Calculated properties

Calculations on ScPd$_3$Au$_2$ [#65] with DFT-r2SCAN yield a heat of formation of -0.6 eV/atom.
With DFT-r2SCAN, we obtain for Pd$_{14}$AgBi [#123] a total DOS at the Fermi energy calculated with SOC of 1.16 per eV per atom.